Computed values

single Cl2 molecule on suspended graphene with a one-ring hexavacancy whose 6 edge carbons are substituted by oxygen by transition-state theory on r2SCAN+rVV10 (remark: not checked against measurements; rough, by a factor of ten or more; no tunnelling) => log10 of the through-sheet barrier-crossing rate (s⁻¹ per pore, from the gas phase at 1 bar, 25 °C) -2.9, base-10 logarithm of the per-pore translocation prefactor in s⁻¹ from the gas phase at 1 bar and 25 °C 4.1, log10 of the through-sheet barrier-crossing rate (s⁻¹ per pore, from the gas phase at 1 bar, 400 °C) 1.5, base-10 logarithm of the per-pore translocation prefactor in s⁻¹ from the gas phase at 1 bar and 400 °C 4.6
single NH3 molecule on a pristine freestanding hexagonal SiO2 bilayer by transition-state theory on RPBE-D3(0) on r2SCAN+rVV10 geometries (remark: not checked against measurements; rough, by a factor of ten or more; no tunnelling) => log10 of the through-sheet barrier-crossing rate (s⁻¹ per pore, from the gas phase at 1 bar, 25 °C) -13.6, log10 of the through-sheet barrier-crossing rate (s⁻¹ per pore, from the gas phase at 1 bar, 400 °C) -3.0
free-standing porous h-BN monolayer (one six-atom ring missing, 6 edge atoms capped with one H each) interacting with a single HCl molecule by transition-state theory on rev-vdW-DF2 on r2SCAN+rVV10 geometries (remark: not checked against measurements; rough, by a factor of ten or more; no tunnelling) => log10 of the through-sheet barrier-crossing rate (s⁻¹ per pore, from the gas phase at 1 bar, 25 °C) -25.0, log10 of the through-sheet barrier-crossing rate (s⁻¹ per pore, from the gas phase at 1 bar, 400 °C) -8.3
one He atom on free-standing monolayer h-BN with a four-atom hole (one N and its three neighbours) whose 6 rim atoms each carry one H by transition-state theory on HSE06-D3(BJ) on r2SCAN+rVV10 geometries (remark: not checked against measurements; rough, by a factor of ten or more; no tunnelling) => log10 of the through-sheet barrier-crossing rate (s⁻¹ per pore, from the gas phase at 1 bar, 25 °C) 2.7, log10 of the through-sheet barrier-crossing rate (s⁻¹ per pore, from the gas phase at 1 bar, 400 °C) 5.2
one He atom on free-standing monolayer 1H-MoS2 with one Mo vacancy by transition-state theory on rev-vdW-DF2 on r2SCAN+rVV10 geometries (remark: not checked against measurements; rough, by a factor of ten or more; no tunnelling) => log10 of the through-sheet barrier-crossing rate (s⁻¹ per pore, from the gas phase at 1 bar, 25 °C) -17.1, log10 of the through-sheet barrier-crossing rate (s⁻¹ per pore, from the gas phase at 1 bar, 400 °C) -3.8
pristine free-standing h-BN monolayer with one Br atom on its surface by transition-state theory on RPBE-D3(0) on r2SCAN+rVV10 geometries (remark: not checked against measurements; bonds of the sheet break open; the atom probably desorbs more easily than it passes; rough, by a factor of ten or more; no tunnelling) => log10 of the rate constant in s⁻¹ for crossing the barrier through the sheet from the landing site at 25 °C -153.3, log10 of the rate constant in s⁻¹ for crossing the barrier through the sheet from the landing site at 400 °C -61.7